Calculations on the lanthanum scandium indium oxide LaScIn2O6 (R-3, #148) with SevenNet-l3i5 (machine-learned potential) yield an elastic constant C44 of 39.12 GPa, a Poisson's ratio (Voigt–Reuss–Hill average) of 0.306, a longitudinal acoustic velocity (polycrystalline average) of 5.760 km s⁻¹, a vt (polycrystal) of 3.044 km s⁻¹ and a Debye temperature derived from elastic moduli of 406.5 K. With PET-OMAD-S (machine-learned potential), we obtain for the vanadium ruthenium silicide VRu2Si (P4/mmm, #123) an elastic constant C44 of 143.2 GPa, a Poisson's ratio (Voigt–Reuss–Hill average) of 0.293, a longitudinal acoustic velocity (polycrystalline average) of 6.874 km s⁻¹, a vt (polycrystal) of 3.716 km s⁻¹ and a Debye temperature derived from elastic moduli of 530.2 K. With HSE, we obtain for intermetallic MgLaScIn (F-43m, #216) an elastic constant C44 of 55.96 GPa and a Poisson's ratio (Voigt–Reuss–Hill average) of 0.257. Calculations on intermetallic Zr6Ti4AgAu (I4/mmm, #139) with PET-MAD-S 1.6 (machine-learned potential) yield an elastic constant C44 of 55.05 GPa, a Poisson's ratio (Voigt–Reuss–Hill average) of 0.350, a longitudinal acoustic velocity (polycrystalline average) of 4.313 km s⁻¹, a vt (polycrystal) of 2.074 km s⁻¹ and a Debye temperature derived from elastic moduli of 254.4 K.